DFT results

Q: What does HSE06 give for intermetallic TaNbWMo (F-43m) (under uniaxial strain of +0.75% in the [001] direction)?
A: The calculated band-gap energy is 0.00 eV.

Q: What does PBEsol give for the indium gallium aluminum oxide InGaAl2O6 (Cm)?
A: The calculated band-gap energy is 2.46 eV.

Task: estimate the HSE06 result for CrPd2O6 (C2/m) (spins ferromagnetic) (remark: doubtful: the run may have ended in a false, metastable or unconverged electronic or spin state).
Answer: calculated band-gap energy 0.00 eV

Task: estimate the mBEEF result for the scandium cobalt carbide ScCo2C (P6222) (7.5 GPa).
Answer: calculated band-gap energy 0.00 eV

Q: What does r2SCAN give for Hf5ZrC2P2 (Amm2) (-1.5% (100) biaxial strain)?
A: The calculated band-gap energy is 0.00 eV.

Task: estimate the PBEsol result for In2Ge2O7 (P43212) (constrained to the Y2Ge2O7 lattice).
Answer: calculated band-gap energy 1.30 eV
In experiments on unstrained In2Ge2O7 (C2/m), the band gap is 4.43 eV.

Q: What does WC give for the lanthanum oxide LaO2 (I41/amd) (remark: doubtful: a missing or small moment may come from starting with too little spin, or none)?
A: The calculated band-gap energy is 0.00 eV.

Q: What does HSE06+D3(BJ) give for C12H11Cl3CoN6 (P-1)?
A: The calculated band-gap energy is 3.71 eV.

Task: estimate the HSE06 result for intermetallic LuNi4Ga2Al (R-3m) (-1% (10-10) biaxial strain).
Answer: calculated band-gap energy 0.00 eV

Task: estimate the HSE06 result for Sn4H8N2S2 (C2/c).
Answer: calculated band-gap energy 2.54 eV

Q: What does optPBE-vdW give for Rb2MnBr4 (Fmmm)?
A: The calculated band-gap energy is 2.08 eV.

Task: estimate the v2-sregTM result for Y3Sc3AsSe5 (Cm) (constrained to the Y3Sc3AsS5 lattice).
Answer: calculated band-gap energy 0.00 eV